compound & theory & phonon-limited resistivity at 300 K along the most conductive direction (r2SCAN) [micro-ohm cm] & resistivity anisotropy ρ_max/ρ_min (r2SCAN) & phonon-limited resistivity at 77 K from the Ziman formula (r2SCAN) [micro-ohm cm] & temperature coefficient of resistivity (TCR) due to electron-phonon scattering at 300 K, calculated with r2SCAN [% per K] & Drude momentum relaxation time at T = 300 K calculated with r²SCAN [fs] & intraband plasma energy at the r2SCAN level [eV] \\
\hline
CsCl-type IrAl & r²SCAN & 3.28 & 1 & 0.48 & 0.384 & 78.6 & 4.36 \\